Calculations on SrCdOTe (space group P63mc) with vdW-DF2 yield a Θ<sub>D</sub> (elastic) of 208.6 K.
Calculations on Ba<sub>2</sub>SiS<sub>4</sub> (space group P2<sub>1</sub>/m, monoclinic) with SevenNet-l3i5 (machine-learned potential) yield a Θ<sub>D</sub> (elastic) of 190.7 K.
With SevenNet-l3i5 (machine-learned potential), we obtain for potassium lithium tantalum oxide (KLiTa<sub>2</sub>O<sub>6</sub>) (space group Fm-3m, cubic) a Θ<sub>D</sub> (elastic) of 572.5 K.
With PET-OMAD-S (machine-learned potential), we obtain for copper mercury indium selenide (Cu<sub>2</sub>HgIn<sub>2</sub>Se<sub>5</sub>) (space group Cm, monoclinic) a Θ<sub>D</sub> (elastic) of 194.6 K.
With DFT-PBEsol, we obtain for Ti2Fe3P2 (space group R3m) a Θ<sub>D</sub> (elastic) of 621.8 K.
With HISS, we obtain for NbW<sub>3</sub> intermetallic (space group P4/mmm, tetragonal) a Θ<sub>D</sub> (elastic) of 368.9 K.
With DFT-PBEsol, we obtain for VZnAgSO<sub>3</sub> (space group P1, triclinic) a Θ<sub>D</sub> (elastic) of 201.8 K.
Calculations on Sc2SbSe (space group P-6m2) with DFT (LDA) yield a Θ<sub>D</sub> (elastic) of 355.2 K.
Calculations on Zr<sub>3</sub>Pb intermetallic (space group Cmcm, orthorhombic) with DFT-r2SCAN yield a Θ<sub>D</sub> (elastic) of 239.2 K.
With N12, we obtain for HfTa<sub>2</sub>Mo intermetallic (space group P4/mmm, tetragonal) a Θ<sub>D</sub> (elastic) of 162.2 K.
With DFT-PBEsol, we obtain for barium iridium arsenide (BaIrAs<sub>2</sub>) (space group R-3m, rhombohedral) a Θ<sub>D</sub> (elastic) of 260.9 K.
With DFT-HSE06, we obtain for tungsten ruthenium germanide (WRu<sub>2</sub>Ge) (space group P4/mmm, tetragonal) a Θ<sub>D</sub> (elastic) of 417.4 K.
With vdW-DF2, we obtain for sodium silver antimonide (Na<sub>3</sub>Ag<sub>3</sub>Sb<sub>2</sub>) (space group R-3m, rhombohedral) a Θ<sub>D</sub> (elastic) of 141.6 K.
With DFT-PBEsol, we obtain for tantalum zirconium nitride (TaZrN<sub>2</sub>) (space group Pmc2<sub>1</sub>, orthorhombic) a Θ<sub>D</sub> (elastic) of 378.6 K.
With DFT-PBEsol, we obtain for Ca<sub>2</sub>H<sub>2</sub>BrI (space group P4mm, tetragonal) a Θ<sub>D</sub> (elastic) of 241.0 K.
Calculations on Al<sub>2</sub>InP<sub>2</sub>As (space group Imm2, orthorhombic) with PET-OMAD-S (machine-learned potential) yield a Θ<sub>D</sub> (elastic) of 359.6 K.